Simulation summary

Compound & System & Functional & Remark & Result \\
\hline
reaction Ir(MeCp)(chd)* → Ir(MeCp)* + chd* on Ir(111) precovered with 1.2 (MeCp) per nm² & 1.61 nm² cell, chd: 1,3-cyclohexadiene & harmonic transition-state theory on rev-vdW-DF2 & this method missed its lab check on clean surfaces' barriers; the path may rise further; only an estimate, as no saddle converged; may be too fast, as any rise to the separated fragments isn't counted & log10 k_f(200 °C) in s⁻¹ 2.8; log10 k_f(300 °C) in s⁻¹ 4.4; log10 k_f(400 °C) in s⁻¹ 5.6 \\
reaction Ni(tmeda)Cl2* → NiCl2* + tmeda* on Ni/Si-terminated NiSi(111) precovered with 5.2 CH3 per nm² & 1.54 nm² cell, tmeda: tetramethylethylenediamine & harmonic transition-state theory on RPBE//rev-vdW-DF2 & DFT didn't follow the whole path; may be too fast, as any rise to the separated fragments isn't counted; may be bound too weakly, as this method favours another spin; the reactant is unbound in this method, so this means little & log10 k_f(200 °C) in s⁻¹ -2.8; log10 k_f(300 °C) in s⁻¹ -0.1; log10 k_f(400 °C) in s⁻¹ 1.9 \\
reaction Mo(CH2CHCH2)Cp(CO)2* + O* → Mo(CH2CHCH2)(CO)2* + cyclo[CH(O)CHCHCHCH]* on Mo(110) precovered with 9.1 O per nm² & slab cell with a surface area of 1.75 nm² & harmonic transition-state theory on rev-vdW-DF2 & this method missed its lab check on clean surfaces' barriers; the layer rearranges into a higher form than its reference, and a lower one may exist; the barrier may be too low, as DFT didn't follow the whole path; only an estimate, as no saddle converged; may be too fast, as any rise to the separated fragments isn't counted & log10 k_fwd (s⁻¹ per site, unit coverages) at 200 °C -24.7; log10 k_fwd (s⁻¹ per site, unit coverages) at 300 °C -17.8; log10 k_fwd (s⁻¹ per site, unit coverages) at 400 °C -13.0 \\
reaction MoH2Cp2* + H* → MoH2(Cp)* + CpH* on Si-terminated tetragonal MoSi2(112) precovered with 7.3 H per nm² & slab cell with a surface area of 1.65 nm² & harmonic transition-state theory on RPBE//rev-vdW-DF2 & the surface itself rearranges; the path may rise further; only an estimate, as no saddle converged; may be too fast, as any rise to the separated fragments isn't counted & log10 k_fwd (s⁻¹ per site, unit coverages) at 200 °C -6.7; log10 k_fwd (s⁻¹ per site, unit coverages) at 300 °C -3.4; log10 k_fwd (s⁻¹ per site, unit coverages) at 400 °C -1.0 \\
reaction Ru(EtCp)* + H* → Ru* + EtCpH* on Al/Ru-terminated RuAl(110) & EtCpH: 1-ethylcyclopentadiene & harmonic transition-state theory on rev-vdW-DF2 & this method missed its lab check on barriers; DFT didn't follow the whole path & log10 k_fwd (s⁻¹ per site, unit coverages) at 200 °C -9.9; log10 k_fwd (s⁻¹ per site, unit coverages) at 300 °C -6.1; log10 k_fwd (s⁻¹ per site, unit coverages) at 400 °C -3.4; log₁₀(k_−1/s⁻¹), reverse step, per site with θ = 1 for each reacting adsorbate, T = 300 °C 7.0 \\
reaction Ru(dmpd)2* + H* → Ru(dmpd)* + Hdmpd* on Ru(10-11) & Hdmpd: 2,4-dimethyl-1,3-pentadiene, dmpd: 2,4-dimethylpentadienyl & harmonic transition-state theory on RPBE//rev-vdW-DF2 & the path may rise further; a lower path, on which other bonds change too, may exist; only an estimate, as no saddle converged & log10 k_fwd (s⁻¹ per site, unit coverages) at 200 °C 7.2; log10 k_fwd (s⁻¹ per site, unit coverages) at 300 °C 8.1; log10 k_fwd (s⁻¹ per site, unit coverages) at 400 °C 8.8; log₁₀(k_−1/s⁻¹), reverse step, per site with θ = 1 for each reacting adsorbate, T = 300 °C -14.0 \\
the reaction H2O* → OH* + H* on Rh(111) precovered with 1.9 (EtCp) per nm² & 1.57 nm² cell & harmonic transition-state theory on r2SCAN+rVV10//rev-vdW-DF2 & the same calculation in rev-vdW-DF2 missed its lab check on clean surfaces' barriers; the slab's lower magnetic state isn't used & log10 k_f(200 °C) in s⁻¹ 5.5; log10 k_f(300 °C) in s⁻¹ 6.5; log10 k_f(400 °C) in s⁻¹ 7.2; log₁₀(k_−1/s⁻¹), reverse step, per site with θ = 1 for each reacting adsorbate, T = 300 °C 5.3; log10 of the reactive sticking probability at 300 °C, assuming no blocking by the layer -3.6 \\
reaction Co(tmeda)Cl2* + H* → Co(tmeda)Cl* + HCl* on Co/Si-terminated CoSi2(110) & tmeda: tetramethylethylenediamine & harmonic transition-state theory on r2SCAN+rVV10//rev-vdW-DF2 & the same calculation in rev-vdW-DF2 missed its lab check on barriers; the path's real top is probably higher; probably too high; only an estimate, as no saddle converged & log10 k_fwd (s⁻¹ per site, unit coverages) at 200 °C 7.5; log10 k_fwd (s⁻¹ per site, unit coverages) at 300 °C 9.0; log10 k_fwd (s⁻¹ per site, unit coverages) at 400 °C 10.1; log₁₀(k_−1/s⁻¹), reverse step, per site with θ = 1 for each reacting adsorbate, T = 300 °C 12.9 \\
reaction Al(CH3CH(CH2)CH3)(dmap)* → Al(dmap)* + CH3CH(CH2)CH3* on Al/Cu-terminated θ-CuAl2(101) & dmap: 1-dimethylamino-2-propoxide & harmonic transition-state theory on rev-vdW-DF2 & this method missed its lab check on barriers & log10 k_f(200 °C) in s⁻¹ 3.2; log10 k_f(300 °C) in s⁻¹ 4.9; log10 k_f(400 °C) in s⁻¹ 6.1; log₁₀(k_−1/s⁻¹), reverse step, per site with θ = 1 for each reacting adsorbate, T = 300 °C 5.4 \\
the reaction Hf(N(CH3)2)2* + H* → Hf(N(CH3)2)* + HN(CH3)2* on Hf/N-terminated HfN(100) & - & harmonic transition-state theory on r2SCAN+rVV10//rev-vdW-DF2 & the same calculation in rev-vdW-DF2 missed its lab check on barriers; the saddle is only one stage's, and another may be higher; a much lower path may exist; DFT didn't follow the whole path & log10 k_fwd (s⁻¹ per site, unit coverages) at 200 °C -16.5; log10 k_fwd (s⁻¹ per site, unit coverages) at 300 °C -11.2; log10 k_fwd (s⁻¹ per site, unit coverages) at 400 °C -7.6; log₁₀(k_−1/s⁻¹), reverse step, per site with θ = 1 for each reacting adsorbate, T = 300 °C 6.9 \\